DFT results

* monoclinic HfO$_2$, Re-for-Hf substitution (Re$_{\mathrm{Hf}}$), net spin 3 μB at charge -2 and 2 μB at charge -3, in a metastable form at charge -3: r2SCAN (remark: one charge is never the lowest (negative U); the spin is unsure; one charge would lose its carrier to a band; this method missed its lab check) (2-/3-) thermodynamic transition level above the valence band edge 4.65 eV, (2-/3-) thermodynamic transition level below the conduction band edge -0.07 eV